Simulation summary

## LiAgZnGaAlS5 in P21
DFT-HSE06 results
computed smallest direct gap: 3.38 eV
crystal density: 3.52 g/cc
formation energy with respect to competing phases: 14 meV per atom

## CoCrCl6 in R3
r2SCAN+U+rVV10 results
E_form: -1.06 eV/atom